Simulation summary

* single nickel adatom on one pseudomorphic layer of Ni on Cu(100): transition-state theory on r²SCAN+rVV10 with PBEsol's prefactor (remark: not checked against measurements; the added element's arrangement is assumed) adatom hop rate per path along the easy diffusion direction at 25 °C 0.037 s⁻¹, adatom hop rate per path along the easy diffusion direction at 100 °C 25 s⁻¹, adatom hop rate per path along the easy diffusion direction at 250 °C 42000 s⁻¹, adatom hop rate per path along the easy diffusion direction at 400 °C 2.6e+06 s⁻¹
* isolated Cu atom adsorbed on Ru(0001) covered by two pseudomorphic Rh overlayers: transition-state theory on r²SCAN+rVV10 with PBEsol's prefactor (remark: not checked against measurements; the slab's magnetism may be an artefact; the added element's arrangement is assumed) adatom hop rate per path along the easy diffusion direction at 25 °C 2.1e+10 s⁻¹, adatom hop rate per path along the easy diffusion direction at 100 °C 5.2e+10 s⁻¹